DFT results

Li47N11Te7 (space group P1); r²SCAN; magnetic moment 0.00 μB/atom
hexagonal rubidium hexafluorogermanate (space group P6_3mc, No. 186); GGA-PBE; magnetic moment 0.00 μB/atom
orthorhombic NaCdAs (space group Pnma, No. 62); r²SCAN; magnetic moment 0.00 μB/atom
orthorhombic LuCuAu (space group Imm2, No. 44); r²SCAN; magnetic moment 0.00 μB/atom
orthorhombic Y2OsC2 (space group Pnma, No. 62); r²SCAN; magnetic moment 0.00 μB/atom
shandite-type Co3InSnS2; r²SCAN; magnetic moment 0.00 μB/atom
CsCdI3 (space group P-1); r2SCAN+rVV10; magnetic moment 0.00 μB/atom
CsUS3 (space group Pm-3m); r2SCAN+rVV10; magnetic moment 0.00 μB/atom
orthorhombic K2ReN3 (space group Cmcm, No. 63); r2SCAN+rVV10; magnetic moment 0.00 μB/atom
Rb4Tl4ZnTe5 (space group I-4); r2SCAN+rVV10; magnetic moment 0.00 μB/atom
tetragonal NaSrAgC4 (space group I4mm, No. 107); r²SCAN; magnetic moment 0.00 μB/atom
tetragonal AgPN2 (space group I-42d, No. 122); HSEsol; magnetic moment 0.00 μB/atom